Computed values

With r2SCAN, we obtain for Pd8Al2Sn (C2/m) an elastic stiffness constant C46 of 5.8 GPa. With r²SCAN+rVV10, we obtain for TmCsS2 (P63/mmc) an elastic stiffness constant C11 of 89.9 GPa, an elastic stiffness constant C12 of 29.7 GPa, an elastic stiffness constant C13 of 27.6 GPa, an elastic stiffness constant C33 of 101 GPa and an elastic stiffness constant C44 of 28.2 GPa. Calculations on Zn5Ag6Mg (Immm) with r2SCAN yield an elastic stiffness constant C44 of 65.0 GPa, an elastic stiffness constant C55 of 11.6 GPa and an elastic stiffness constant C66 of 62.6 GPa. With r2SCAN, we obtain for Ta5ZrC6 (C2/m) an elastic stiffness constant C11 of 603 GPa, an elastic stiffness constant C12 of 164 GPa, an elastic stiffness constant C13 of 194 GPa, an elastic stiffness constant C22 of 605 GPa, an elastic stiffness constant C23 of 193 GPa and an elastic stiffness constant C33 of 576 GPa.